Simulation summary

Task: estimate the DFT (r2SCAN) result for NaLaSn₂(P₂S₆)₂ (P1, no. 1) (spin-unpolarized).
Answer: heat of formation -0.8 eV atom⁻¹

Q: What does r2SCAN+U give for Ba₂FeSbO₆ (Fm3̄m, no. 225)?
A: The heat of formation is -2.4 eV atom⁻¹.

Q: What does DFT (r2SCAN) give for Th(CN₂)₂ (Fddd, no. 70)?
A: The heat of formation is -0.8 eV atom⁻¹.

Q: What does DFT (r2SCAN) give for Cd₂ZnI₆ (cadmium zinc iodide) (P3̄1m, no. 162)?
A: The heat of formation is -0.7 eV atom⁻¹.